r2SCAN meta-GGA run on monoclinic GdGaGe2O7 (No. 14), 600 K finished: lattice thermal conductivity within one 100 nm grain (a) = 1.9 W/(m K), lattice thermal conductivity within one 100 nm grain (b) = 2.4 W/(m K), lattice thermal conductivity within one 100 nm grain (c) = 2.0 W/(m K)
r2SCAN+rVV10 run on monoclinic silver indium gallium telluride AgInGa4Te8 (No. 5), 600 K finished: lattice thermal conductivity within one 100 nm grain (a) = 0.84 W/(m K), lattice thermal conductivity within one 100 nm grain (b) = 0.88 W/(m K), lattice thermal conductivity within one 100 nm grain (c) = 0.82 W/(m K)